First-principles data

- Ba(BrO3)2 (C2/c): r2SCAN + spin-orbit coupling magnitude of the valence-band spin splitting 0.00 meV, valence-band spin-splitting constant 0.00 eV Å, spin-orbit-induced spin splitting in the conduction band 0.00 meV, conduction-band spin-splitting coefficient α 0.00 eV Å
- La₃AgO₆ (P2/m): r2SCAN + spin-orbit coupling magnitude of the valence-band spin splitting 0.00 meV, valence-band spin-splitting constant 0.00 eV Å, spin-orbit-induced spin splitting in the conduction band 0.00 meV, conduction-band spin-splitting coefficient α 0.00 eV Å